First-principles data

At the r²SCAN+rVV10 level, ordered In$_{2}$S$_{1.5}$Te$_{1.5}$ (C2/m, No. 12) (-1% (100) biaxial strain) shows a DOS within ~0.2 eV of E$_{F}$ of 0.115 states/eV per atom, an elastic strain energy of 1.768 meV/atom and a mean in-plane stress (negative in compression) of -1.019 GPa.
At the WC level, Au5Sb (R32) (+0.8% biaxial strain in the (0001) plane) (remark: doubtful) shows a DOS within ~0.2 eV of E$_{F}$ of 0.260 states/eV per atom.
According to WC, gamma-TiH (P42/mmc) has a DOS within ~0.2 eV of E$_{F}$ of 0.571 states/eV per atom and a Fermi velocity averaged over the Fermi surface of 2.477 10⁵ m/s.
According to WC, ZnHg$_{2}$Se$_{2}$Te (Immm, No. 71) has a DOS within ~0.2 eV of E$_{F}$ of 0.461 states/eV per atom.
According to PBEsol, Nb$_{2}$TaC$_{3}$ (P-3m1, No. 164) has a DOS within ~0.2 eV of E$_{F}$ of 0.317 states/eV per atom.
At the AM05 level, NiPdPt$_{2}$Si$_{4}$ (Pm, No. 6) (-1.5% (010) biaxial strain) shows a DOS within ~0.2 eV of E$_{F}$ of 0.248 states/eV per atom.
According to WC, MoCuCo2 (P4/mmm) has a DOS within ~0.2 eV of E$_{F}$ of 1.115 states/eV per atom and a Fermi velocity averaged over the Fermi surface of 2.589 10⁵ m/s.
According to LDA, PdFeB$_{2}$ (Amm2, No. 38) has a DOS within ~0.2 eV of E$_{F}$ of 0.558 states/eV per atom, a Fermi velocity averaged over the Fermi surface of 2.709 10⁵ m/s, a spin polarisation in the vicinity of the Fermi level of -15.35 % and a highest spin moment of any atom of 0.905 Bohr magnetons.
At the PBE level, TaMoCN (P3m1) (+1.2% shear strain between [0001] and [1-100]) shows a DOS within ~0.2 eV of E$_{F}$ of 0.278 states/eV per atom, a Fermi velocity averaged over the Fermi surface of 3.537 10⁵ m/s, an elastic strain energy of 1.202 meV/atom and a shear stress component of 2.986 GPa.
At the PBEsol level, Ag4Cu3In3 (Amm2) (at 10 GPa) shows a DOS within ~0.2 eV of E$_{F}$ of 0.263 states/eV per atom.
At the r2SCAN level, titanium (Ti) (Im-3m, No. 229) (under 5 GPa pressure) shows a DOS within ~0.2 eV of E$_{F}$ of 2.080 states/eV per atom and a Fermi velocity averaged over the Fermi surface of 3.176 10⁵ m/s.
According to r2SCAN, PbCuBaO$_{4}$ (I4mm, No. 107) has a DOS within ~0.2 eV of E$_{F}$ of 0.354 states/eV per atom.